α-AlF3(01-12) with an added AlF3 monomer, reaction Al* + 3 F* + 3 CH3COOH(g) → Al(CH3COO)3(g) + 3 HF(g) at the added Al atom (originally bonded to 5 F), 1.92 nm² slab cell by RPBE//r2SCAN+rVV10 (remark: r2SCAN+rVV10 missed its lab check on which materials etch) => net reaction energy per atom removed 1.99 eV